Simulation summary

r2SCAN predicts that the (101̄1) surface of Y₆ZrO₁₂ (space group R3̄) (top layer O, then O and Y) has a Δz of surface O (positive away from the slab center) of 0.02 Å. r2SCAN gives the (110) surface of CaSn (space group Cmcm) (top layer Ca, then Sn) a Δz of surface Ca (positive away from the slab center) of -0.36 Å. r2SCAN predicts that the (001) surface of Ni2Si (space group Pnma) (ending in Ni over Si) has a Δz of surface Ni (positive away from the slab center) of -0.17 Å. r2SCAN predicts that the (110) surface of CsCl-type CaPd (space group Pm3̄m) (top layer CaPd, then CaPd) has a Δz of surface Ca (positive away from the slab center) of 0.13 Å and a Δz of surface Pd (positive away from the slab center) of -0.24 Å. r²SCAN+rVV10 predicts that the (10-1) surface of BiIn3S6 (space group P21/m) (ending in S over In and S) has a Δz of surface S (positive away from the slab center) of -0.15 Å. r2SCAN predicts that the (145̄0) surface of CsBrF₆ (cesium hexafluorobromate) (space group R3̄) (top layer 2 F (out of CsBrF₆), then CsBrF₄ (out of CsBrF₆) and CsBrF₆) has a Δz of surface F (positive away from the slab center) of -0.04 Å. r²SCAN+rVV10 predicts that the (001) surface of C8H18Cu3N12O6S2 (space group P-1) (ending in H over H, H, C and N) has a Δz of surface H (positive away from the slab center) of -0.08 Å. r²SCAN+rVV10 predicts that the (100) surface of SrSnS2 (space group P21/c) (ending in S over Sn and S) has a Δz of surface S (positive away from the slab center) of -0.08 Å.